Calculated properties

r2SCAN+rVV10 predicts that the P21/c monoclinic phase of Hf0.75Zr0.25O2 with Y dopants at 12.5% of cation sites and charge-neutralizing O vacancies at 3.12% of sites (fully relaxed, single Hf21Zr7Y4O62 SQS) has a mass density of 8.470 g/cm^3 and an effective polar phonon frequency of 337 cm⁻¹.
r2SCAN+rVV10//rev-vdW-DF2 predicts that SiCl3CH3(a) → CH3(a) + SiCl3(a), Ti5Si3(0001), Si/Ti termination (remark: not checked against measurements; run without spin, with rev-vdW-DF2's change with spin added; the program warned about an electronic state) has a reaction energy E_rxn, non-interacting separate adsorbates of -2.50 eV.
HSE06-D3(BJ)//r2SCAN+rVV10 gives the etch step *Ga + *NH2 + HF(g) + HF(g) → *Ga-F + HF(g) + NH3(g) (HF turning NH2 into NH3, with a second HF as the proton's relay) on GaN(0001), with NH2 on three in four of the top Ga atoms and NH3 on the rest (1.05 nm² cell) (remark: not checked against measurements; a barrierless path may exist; a higher saddle may lie on the way; the polar slab has an unscreened field; the saddle covers only a later part of the step; the saddle covers only part of the step) a barrier for the reverse step, starting from the adsorbed products of 0.18 eV.
RPBE//rev-vdW-DF2 predicts that CO on C/Rh(211) at an C precoverage of 5.6 atoms/nm² (1.07 nm² surface supercell) (remark: the same calculation in rev-vdW-DF2 missed its lab check on clean surfaces; the surface itself rearranges; the layer has a lower arrangement that the search missed) has an adsorption energy E_ads (negative = bound) of -1.76 eV and an adsorption energy difference from the bare surface (positive if weaker) of 0.00 eV.
transition-state theory with Eckart tunneling on r2SCAN-D4//ωB97X-D3(BJ) predicts that the gas-phase reaction MoO2Br2 + Si(NH2)(OSiH3)3 → MoO(OSi(OSiH3)3)(NH2)Br2 (second reactant: a molecular model of an amino group on oxide; surface modeled: silicon oxynitride) (remark: not checked against measurements; another of the model's groups binds in the highest saddle, which may lie too low) has a log10(k_∞/cm³ molecule⁻¹ s⁻¹) at 100 °C of -20.9, a log10(k_∞/cm³ molecule⁻¹ s⁻¹) at 200 °C of -20.4, a log10(k_∞/cm³ molecule⁻¹ s⁻¹) at 300 °C of -20.1 and a log10(k_∞/cm³ molecule⁻¹ s⁻¹) at 400 °C of -19.8.
r2SCAN with HSE06 band edges gives a substitutional Ce impurity at the Sc site in cubic scandium sesquioxide (at the 8a Wyckoff position, CN = 6 (O), d_avg = 2.12 Å, growth conditions most favourable for incorporation, Δμ(Ce) = 0 eV, Δμ(Sc) = -0.32 eV, zero = pure element) (remark: not checked against measurements) a charge-state +1 formation energy (E_F at the VB maximum) of -2.35 eV, a charge-state 0 formation energy (E_F at the VB maximum) of 1.18 eV and an E_form (E_F at midgap) of 0.49 eV.
rev-vdW-DF2 with HSE06 band edges gives a substitutional Au impurity at the In site in ordered In0.25Al0.75P [#215] (chemically ordered alloy, elemental reservoirs (Δμ_i = 0 for all species)) (remark: not checked against measurements) an E_form (E_F at midgap) of 1.86 eV and an energetically most favorable charge state, Fermi level halfway between VBM and CBM of -1 e.
DD-r2SCAN gives Zn on Al's site next to a vacancy of N in wurtzite AlN [P63mc] (net spin 1 μB at charge +1 and 0 μB at charge 0) (remark: such barriers missed their lab check, and real ones can be far lower) a Marcus barrier for hole capture in charge state 0 of 0.17 eV.
DFT-HSE06 gives amorphous InGaZnO4 with one O atom replaced by F (average over 4 sites with 3 In and 1 Zn in the first shell of the replaced oxygen) (remark: a learned potential made the glass; not checked against measurements; some of the neutral vacancies are shallow in r2SCAN, and may ionise in a larger cell) a Fermi level, counted upwards from the conduction band minimum, at which the ion takes two electrons and parts into a neutral O vacancy and a distant ion (charge +1) of 0.30 eV.
PBE0-D3(BJ)/SMD//B3LYP-D4 predicts that aqueous-phase germanium–oxygen bond cleavage by HF in germanium modeled as the GeH2(GeH3)–OH cluster (3 added explicit waters, c(etchant) = 1 mol/L, along the associative path) (remark: this method missed its lab check; no saddle was found, so a constrained structure stands in for it) has a relative free energy of TS2 at 25 °C (Ge-O cleavage, separated reactants taken as zero) of 18.0 kJ mol⁻¹.
TASK gives a V_O–F complex near the m-HfO2(001)/a-SiO2 interface (0.6 Å deep in a-SiO2, measured from interface 1) (remark: one site in one model; includes a wider rearrangement of the stack; its depth differs with its charge; the same calculation in HSE06 missed its lab check) a (+1/-1) charge transition level above the VBM of monoclinic HfO2 of 4.41 eV.
rev-vdW-DF2 predicts that an ordered monolayer of the thiol C11H22S (R-SH → RS* + ½ H2, R = undec-10-enyl) on clean Al(111) (remark: this kind of calculation missed its lab check) has a SAM packing density with the lowest energy per adsorbate (3.63 vs 4.15 vs 4.84) of 3.63 molecules/nm².
harmonic transition-state theory on rev-vdW-DF2 predicts that the reaction CoCp2* → Co(cyclo[CCHCHCHCH])(Cp)* + H* on Al/Co-terminated CoAl(110) (remark: this method missed its lab check on barriers; an adsorbate's ring lies on the surface, and has nearly left its metal) has a log₁₀(k_−1/s⁻¹), reverse step, per site with θ = 1 for each reacting adsorbate, T = 300 °C of -3.4.
rev-vdW-DF2 gives O diffusion into the Si/Ti-terminated TiSi(210) surface (axes b < c < a, the most weakly bound atom of an adsorbed layer of 10.3 O atoms/nm² (10 per cell), with the others left on the surface, from its most stable site up to 2.15 Å deep to that 2.15 to 4.3 Å deep) (remark: not checked against measurements) an energy barrier for the entire pathway, neglecting zero-point vibrational energy of 2.80 eV, a ZPE(TS) − ZPE(IS) of -0.02 eV and a ν_0(300 °C) of 6.8e+12 s⁻¹.
DFT-HSE06 predicts that a pair made of a substitutional N impurity at the O site and a substitutional Ba impurity at the Hf site in baddeleyite-type hafnium(IV) oxide (most favourable atomic arrangement for each defect charge) (remark: not checked against measurements) has a trace of the relaxation volume tensor for q = +3, E_F at the VBM of 17.7 Å3, a relaxation volume in charge state +3 with the Fermi level at the conduction band minimum of 17.9 Å3, a dΔE_f/dε for (001) in-plane biaxial strain (positive in tension), q = +3, ε_F = 0 at the VBM of -302 meV/% and a strain coefficient of the formation energy for uniaxial stress along [100], tension positive, charge state q = +3, E_F = VBM of -38 meV/%.
LAK on r2SCAN geometries gives an O atom (bonded to 1 Ga and 2 Zn; 2.85 Å from the defect) at an O vacancy with one H 2.9 Å away (charge -1; as H on metal; the missing O was bonded to 1 Ga and 2 Zn; the metals nearest to the vacant site are Ga at 1.5 Å, Zn at 1.7 Å, Zn at 1.8 Å, Zn at 2.7 Å and Ga at 3.3 Å) in amorphous In-Ga-Zn oxide (In:Ga:Zn = 1:3:6) (remark: such values missed their lab check; a learned potential made the glass; metals trap two of the electrons, and in HSE06 such forms are almost never as stable as charge +1) a nuclear quadrupole coupling constant C_Q of ¹⁷O of 3.92 MHz.
rev-vdW-DF2//r2SCAN+rVV10 gives the reaction Cu* + Cl* + pyridine(g) → Cu vacancy + CuCl(py)(g) (py = pyridine) at a top Cu atom (originally bonded to 3 Cl) on CuCl(110) surface (surface unit cell of 1.60 nm²) (remark: not checked against measurements; the whole slab distorted, so it may not be the real surface) a total reaction energy per atom removed of 0.47 eV.
rev-vdW-DF2 predicts that the sublimation of 2 CdBr2(s) to Cd2Br4(g) (layered P63mc structure, 2 f.u. per primitive cell) (remark: this method missed its lab check on differences between like compounds; probably too high, as the crystal has no thermal expansion or disorder) has a solid-to-vapor entropy change at 1 bar and 298 K of 231 J/(mol K).
LAK on r2SCAN geometries predicts that an O atom (neighbours Ga at 1.81 Å (which has 4 O), Ga at 1.83 Å (4 O), Zn at 1.93 Å (4 O); 2.66 Å from the defect) at interstitial H (charge -1; as H on metal; nearest metals In at 1.8 Å, In at 2.2 Å, Ga at 2.7 Å, Zn at 2.8 Å and Ga at 2.9 Å) in a-In–Ga–Zn–O with cation ratio In:Ga:Zn = 2:1:2 (remark: such values missed their lab check; a learned potential made the glass; usually not the lowest form at this charge) has a nuclear quadrupole coupling constant C_Q of ¹⁷O of 4.81 MHz and a η (EFG) of 0.08.
DFT-HSE06 predicts that O_i near the interfaces of HfO2 with a SiO2 interlayer on Si(110) (1.6 Å into the amorphous HfO2 from interface 3, the second interface of SiO2 with HfO2, bonded to 2 Hf + 1 O at charge 0, bonded to 3 Hf at charge -2) (remark: one site in one model; the defect moves or rebonds away from this site) has a net spin moment, q = -2 of 0.00 μ_B, a minimum bond length at the O atom (O–Hf bond), charge state -2 of 2.033 Å and a net atomic charge on the O atom from IAO population analysis, charge state -2 of -0.77 e.
RPBE on rescaled r2SCAN geometries predicts that a freestanding (0001) thin film (t = 3.94 nm) of titanium [#194] (17-layer slab) (remark: functionals differ widely on its moments) has a g(E_F), electronic density of states per atom at the Fermi level of 1.02 states/(eV atom).
LAK on r2SCAN geometries predicts that an O atom (bonded to 2 In and 1 Zn at 1.86 to 2.09 Å) in amorphous InZnO_x (In/Zn = 2/1) (quenched, defect-free, sample ID 6) (remark: such values missed their lab check; a learned potential made the glass) has a nuclear quadrupole coupling constant C_Q of ¹⁷O of 3.63 MHz.
DFT-HSE06 gives a •N≡Si2Ga dangling bond with an added F, near the interface of Si3N4 on polar-face Al0.25Ga0.75N (interface 1, a-Si3N4 on the metal face of Al0.25Ga0.75N(0001), 1.3 Å into the Si3N4) (remark: one site in one model; a lower structure may be missing; the passivant doesn't stay bonded at the defect; the defect moves or rebonds away from this site; this method missed its lab check) an E(-1/-2) − E_V, with E_V of Al0.25Ga0.75N of 1.60 eV.
r2SCAN+rVV10//rev-vdW-DF2 gives the formation of C* and O* from surface-bound CO on the (110) facet of Mo with preadsorbed F at an areal density of 10.7 nm⁻² (1.12 nm² surface supercell) (remark: the same calculation in rev-vdW-DF2 missed its lab check on clean surfaces' barriers; the layer has a lower arrangement that the search missed; any barrier to entering the layer is left out) an apparent activation energy relative to the gas-phase reactant of -0.64 eV.